Sn2Ge3Si7 in Pm by DD-r2SCANH → theoretical largest E_g near the Fermi energy 0.831 eV, theoretical electronic gap between occupied and empty levels 0.831 eV
LaCoGeN in P4/nmm, neutral cobalt vacancy, 32-atom cell by PBEsol → DOS within ~0.4 eV of E_F 0.532 states/eV per atom